First-principles data

CaCu (P6_3/mmc, no. 194) (without spin polarization) was studied in r²SCAN, where its energy of formation equals -0.1 eV per atom. Within PBEsol, Reuss's bound at 300 K, antifluorite dirhodium phosphide is found to have a Reuss bulk modulus at 300 K by PBEsol of 245.5 GPa. Rb2LiYF6 (Fm-3m, no. 225) was studied in r²SCAN (remark: without LO-TO splitting), where its top optical phonon equals 487 cm⁻¹. Ba2SrI6 (P-62m) was studied in r2SCAN+rVV10 (remark: without LO-TO splitting), where its top optical phonon equals 119 cm⁻¹. Within DD-r2SCANH with spin-orbit coupling, Sr3O2(O2) (Cm, no. 8) is found to have an excess of the least direct gap over the band gap by DD-r2SCANH of 0.03 eV. Within r²SCAN, LiMg2In (F-43m, no. 216) is found to have an energy of formation of -0.2 eV per atom. GdReMnH7 (R3m, no. 160) was studied in r²SCAN, where its calculated band gap equals 0.1 eV. Within r²SCAN, TlInSe2 (thallium indium diselenide) (Fd-3m, no. 227) is found to have an electronic permittivity of 14.82.